formula; functional; result
oxidative addition reaction Mo(C6H6)(CO)2 + HI → MoH(C6H6)I(CO)2 in the gas phase; ωB97X-D3(BJ); "first reactant's Hirshfeld charge on molybdenum 0.32 e; r(I-H) for the reacting bond of reactant 2 1.61 angstrom; Mayer bond order of the reacting I-H bond in the second reactant 0.99; iodine partial charge in reactant 2 (Hirshfeld scheme) -0.06 e"
oxidative addition reaction MoCl4 + Cl2 → MoCl6 in the gas phase; ωB97X-D3(BJ); "first reactant's Hirshfeld charge on molybdenum 0.61 e; d(Cl–Cl) of the reacting bond in the second reactant 1.98 angstrom; Cl–Cl Mayer BO (reacting bond of reactant 2) 1.10; Hirshfeld charge of the reacting Cl atom in the second reactant 0 e"
gas-phase SiH4 addition to Mo((CH3)3CN)2(N(CH3)2)2 forming Mo((CH3)3CNH)((CH3)3CN)(N(CH3)2)2(SiH3); ωB97X-D3(BJ); "first reactant's Hirshfeld charge on molybdenum 0.76 e; r(H-Si) for the reacting bond of reactant 2 1.48 angstrom; Mayer bond order of the reacting H-Si bond in the second reactant 0.96"